Simulation summary

Compound & Case & Method & Remark & Result \\
\hline
O_i near the HfO$_2$/SiO$_2$/Si$_{0.75}$Ge$_{0.25}$(001) interface (Si$_{0.75}$Ge$_{0.25}$ strained to Si) & 0.9 Å into amorphous SiO$_2$ from interface 1, the upper Si$_{0.75}$Ge$_{0.25}$(001) face against SiO$_2$, bonded to 2 Si at charge 0 and to 2 Si at charge -2 & HSE06 & one site in one model; one charge is only metastable; its rebonding leaves an atom further out short of a bond; the defect moves or rebonds away from this site; not converged with the cell's size; its depth differs with its charge; this method missed its lab check; includes rebonding & vertical charge transition level above the Si$_{0.75}$Ge$_{0.25}$ VBM (charge -1 → -2) 1.35 eV; lattice relaxation energy following the vertical -1 → -2 transition 2.88 eV; mass-weighted displacement ΔQ between charge states -1 and -2 24.5 amu^½ Å \\
near-interfacial germanium vacancy in a SiO$_2$/Si$_{0.75}$Ge$_{0.25}$ heterostructure ((110) orientation, Si$_{0.75}$Ge$_{0.25}$ strained to match Si) & in Si$_{0.75}$Ge$_{0.25}$, 2.8 Å from interface 1, bonded to 4 Si atoms & HSE06 & one site in one model; a metastable level; a nearby site is lower; a lower state of another sort isn't counted; this method missed its lab check & vertical charge transition level above the Si$_{0.75}$Ge$_{0.25}$ VBM (charge -1 → -2) 1.09 eV; lattice relaxation energy following the vertical -1 → -2 transition 0.27 eV; vertical charge transition level above the Si$_{0.75}$Ge$_{0.25}$ VBM (charge -2 → -1) 0.46 eV; lattice relaxation energy following the vertical -2 → -1 transition 0.36 eV; mass-weighted displacement ΔQ between charge states -1 and -2 5.8 amu^½ Å \\